Computed values

silicon dangling bond back-bonded to three silicon atoms near the interface of HfSiO4 with Si(001), 0.6 Å into the Si from interface 1, the upper (001) face of Si against HfSiO4, total charge 0, reaction: Si• + HF → Si-F + H | LC-ωPBE (remark: one path at one site in one model; the released atom ends up bonded, not free; more than one step, with one saddle converged; not checked against measurements) | apparent reaction barrier measured from the isolated neutral dangling bond and gaseous HF: 0.90 eV
Si DB with Si_2O backbonding near the SiO2/Si(001) interface, 1.2 Å into the Si from interface 1, total charge 0, reaction: Si• + HF → Si-F + H | r²SCAN+rVV10 (remark: one path at one site in one model; the released atom ends up bonded, not free; more than one step, with one saddle converged; not checked against measurements) | apparent reaction barrier measured from the isolated neutral dangling bond and gaseous HF: 0.37 eV